LiMgIn in I4mm | PBEsol | energy of formation -0.2 eV per atom
tetragonal Cu1 Ga2 Ti1 in #123 | PBEsol | resistivity at 300 K of a square wire 8 nm wide 20.4 μΩ cm